DFT results

crystal  symmetry  functional  result
Li2NiCl4  Cmmm  HSE  calculated energy gap 4.43 eV
KAuH2F8  C2/m  r²SCAN  average electron effective mass 9.10 m_0
Rb2HgPaCl6  R3  r²SCAN+rVV10  average QTAIM charge of Rb 0.88 e; average QTAIM charge of Hg 0.02 e; average QTAIM charge of Pa 2.49 e; average QTAIM charge of Cl -0.71 e
NbWO5  C2/c  r²SCAN+U  hole effective mass along the b axis 2.0 m_0; m* of holes at 3° from the c-axis 14 m_0